G0W0 from r2SCAN gives trigonal Sr2H3Br [P-3m1, No. 164] an offset of the lowest direct bandgap above the fundamental bandgap in one-shot GW before excitonic corrections of 0.00 eV. G0W0 from r2SCAN predicts that orthorhombic BeSiO3 [Ibam, No. 72] has an offset of the lowest direct bandgap above the fundamental bandgap in one-shot GW before excitonic corrections of 0.19 eV. G0W0 from r2SCAN gives CsGaSe2-mC16 an offset of the lowest direct bandgap above the fundamental bandgap in one-shot GW before excitonic corrections of 0.03 eV. G0W0 from r2SCAN predicts that CsSc(SH)4 [I-4] has an offset of the lowest direct bandgap above the fundamental bandgap in one-shot GW before excitonic corrections of 0.20 eV.